Calculated properties

Si3N4/Al0.25Ga0.75N stack with interfaces on the polar Al0.25Ga0.75N faces, N vacancy (charge -1; 5.3 Å into the amorphous Si3N4 from the interface at the N face (000-1) of Al0.25Ga0.75N; nearest its centre are Si at 1.3 Å, Si at 1.8 Å and Si at 1.9 Å) in a stack
functional: PBEsol on HSE06 geometries
remark: atoms' shifts narrowly missed their lab check; one small model of the interface
initial-state N 1s BE shift due to the defect for the atom with the lower of 2 distinct values 3.0 Å from its center: -0.69 eV
defect-induced N 1s BE shift without final-state effects (one atom 3.0 Å from the defect center, higher signed value of the 2 site types there): -0.57 eV
change in initial-state Si 2p binding energy caused by the defect at one atom 3.2 Å from its centre: -0.25 eV
initial-state Si 2p BE shift due to the defect for the atom with the lower of 2 distinct values 3.4 Å from its center: -0.56 eV
defect-induced Si 2p BE shift without final-state effects (one atom 3.4 Å from the defect center, higher signed value of the 2 site types there): -0.34 eV